{"compound": "PtMn", "space_group": "P4/mmm, #123", "method": "PBE", "remark": "not the ground state", "density of states within about 0.2 eV of the Fermi energy [states/eV per atom]": 0.390, "⟨vF⟩ [10⁵ m/s]": 6.021, "spin polarization ratio near the Fermi energy [%]": -17.45, "max. atomic spin moment ms [Bohr magnetons]": 3.873, "measured": "ordered moment 4.3 μB (tetragonal, for Mn, 290 K)"}
{"compound": "Zn2NBr", "system": "freestanding sheet, +1% equibiaxial in-plane strain", "method": "PBE", "remark": "doubtful", "electron affinity (EA) [eV]": 3.73}